First-principles data

Experimentally, WTe2 (1T', 6-layer polytype) has a band gap of 0.06 eV (quantum spin Hall monolayer on bilayer graphene/6H-SiC, ARPES). Calculations on 2H-tungsten ditelluride with MS2 yield a calculated band gap of 0.81 eV. With PBE+D3(BJ), we obtain for tetragonal ordered InOBr0.5I0.5 (P4mm, #99) (constrained to the Bi2O2BrI lattice) (remark: doubtful: the gap is so narrow that the bands may be crossed or inverted) a calculated band gap of 0.02 eV. With vdW-DF2, we obtain for tetragonal lanthanum scandium aluminum selenide La2ScAlSe6 (P4/mmm, #123) a calculated band gap of 0.72 eV. With HSE06@PBE, we obtain for trigonal ordered WS0.75Se1.25 (P3m1, #156) (+2% (0001) biaxial strain, out-of-plane dimension fixed) a calculated band gap of 1.11 eV. With PBE+D3(BJ), we obtain for monoclinic SbNbF8 (C2/m, #12) (remark: doubtful: the gap is so narrow that the bands may be crossed or inverted) a calculated band gap of 0.02 eV. With HSE06, we obtain for monoclinic B2NP (Cm, #8) a calculated band gap of 0.00 eV. With HSE06, we obtain for Hg5STe4 (R3m) a calculated band gap of 0.00 eV. Calculations on Sc4YN5 (C2/m) with PBEsol0 yield a calculated band gap of 1.55 eV.